Simulation summary

crystal  symmetry  case  functional  ΔEf(q = +1) with the Fermi energy at the VBM [eV]  ΔEf(q = 0) with the Fermi energy at the VBM [eV]
Ag2 B1 Ga1 O4  I-4, No. 82  silicon-for-gallium substitution, in equilibrium with the phases into which the crystal would decompose  r2SCAN with HSE06 band edges  -0.92  1.12